Calculated properties

Task: estimate the DFT (r2SCAN) result for the recoil ejection of SiF2(NH2)(NH3) from the surface of reconstructed a-Si3N4 surface with NH2 and NH groups, further modified with 6.9 HF per nm² (kick along the outward normal to the group fragment of 1 Si, 2 F, 2 N and 5 H as a whole, which has 1 Si-N bond to the surface and whose Si lies 1.24 Å below the highest atom, 1.16 nm² cell at 0 K) (remark: a learned potential made the glass).
Answer: pre-recoil Si–N bond distance between the kicked species and the surface 1.74 Å, pre-kick mean Si-N bond length in the group 1.89 Å, pre-kick mean Si-F bond length in the group 1.64 Å, pre-kick mean N-H bond length in the group 1.02 Å, sum of Bader charges over the group's atoms prior to recoil 0.75 e and Bader partial charge on the recoil silicon atom before it is kicked 3.18 e